Simulation summary

formula & space group & theory & remark & result \\
\hline
CuAuScMg & #216 & r²SCAN & - & electron-phonon mass enhancement parameter λ 0.424; electronic mean free path at T = 300 K 6.743 nm \\
CuIrAg & #129 & PET-OMat-S (machine-learned potential) & - & Voigt–Reuss–Hill shear modulus 48.71 GPa; polycrystalline Young's modulus (Hill) 132.9 GPa; elastic stiffness constant C$_{11}$ 247.1 GPa; elastic stiffness constant C$_{12}$ 114.9 GPa; elastic stiffness constant C$_{13}$ 145.3 GPa; elastic stiffness constant C$_{33}$ 173.6 GPa \\
Ta6PtSn & Pm-3 & WC & doubtful: the average over energy may be far from the value at the Fermi level itself, and can even change the other way & density of states N(E) averaged over approximately E$_F$ ± 0.2 eV 1.402 states/eV per atom \\
CrN2 & P63/mmc & PET-OMat-S (machine-learned potential) & - & lowest zone-centre optic mode frequency (negative when imaginary) 237.1 cm^-1 \\